| formula | symmetry | functional | result |
|---|---|---|---|
| UH2I2Cl2 | C2/m, no. 12 | r²SCAN+rVV10 | conduction-band effective mass at 3° from the normal to the (001) plane 7.5 m_e; electron effective mass along the b axis 9.1 m_e |
| C10H12CuN8S2 | P21/c | r²SCAN+rVV10 | bulk modulus divided by modulus of rigidity 2.37; longitudinal sound velocity 3.81 km/s; vt 1.98 km/s; vm 2.21 km/s; θD 300 K; minimum lattice contribution to the thermal conductivity 0.90 W/m-K |
| K2Na2F5 | C2/m, no. 12 | r²SCAN shifted to the HSE06 gap | refractive index n (λ → ∞) 1.59; clamped-ion dielectric permittivity ε(∞) 2.52; refractive index at 589 nm 1.79; zero-frequency electronic birefringence Δn(0) 0.609; double refraction for 589 nm light 1.034; energy at which direct absorption first reaches 1 per micrometre 2.64 eV |
| CrSn(SO4)2 | C2/m, no. 12 | r²SCAN+U shifted to the HSE06 gap | refractive index n (λ → ∞) 1.77; clamped-ion dielectric permittivity ε(∞) 3.13; refractive index at 589 nm 1.80; zero-frequency electronic birefringence Δn(0) 0.049; double refraction for 589 nm light 0.055; Abbe number 34 |